Simulation summary

According to DFT (r2SCAN), a Zn atom (bonded to 4 O; to 5 O without the defect; 3.63 Å from the defect) at interstitial H (charge -1; as H on metal; nearest metals In at 1.7 Å, Ga at 2.9 Å, In at 2.9 Å, Ga at 3.4 Å and Ga at 3.5 Å) in amorphous InGaZnO4 of low density (5.53 g/cm³) (remark: not checked against measurements; a learned potential made the glass; usually not the lowest form at this charge; includes a lasting rearrangement of the glass; without the cell's charged background, about 0.2 eV higher per unit of positive charge; with the core hole its sign may differ) has an initial-state Zn 1s core-level shift (CLS) from the mean Zn binding energy in the defect-free film of 0.08 eV and an initial-state Zn 1s core-level binding energy shift relative to the same atom in the defect-free structure of 0.35 eV.